Computed values

With DD-r²SCAN, we obtain for C at the O position neighboring Sn at the Hf position (C_O–Sn_Hf) in monoclinic HfO2 in P21/c, monoclinic (4-fold Hf-coordinated O site, mean distance 2.20 Å, total magnetic moment 2 μB for q = 0 and 1 μB for q = -1, metastable configuration for q = 0) (remark: one charge is never the lowest (negative U); such values missed their lab check) a vertical emission energy if radiative (electron capture at charge 0) of 2.41 eV and a vertical photoionization energy (electron release from charge -1) of 4.48 eV.

With LAK on r²SCAN geometries, we obtain for an O atom (bonded to 4 In; 3.15 Å from the defect) at an O vacancy (charge +2; the missing O was bonded to 4 In and 1 Zn; nearest metals Zn at 2.3 Å, In at 2.4 Å, In at 2.4 Å, In at 2.5 Å and In at 2.8 Å) in non-crystalline In-Zn oxide of metal composition In:Zn = 2:1 (remark: such values missed their lab check; a learned potential made the glass; includes a lasting rearrangement of the glass) a quadrupole coupling C_Q of ¹⁷O of 2.41 MHz.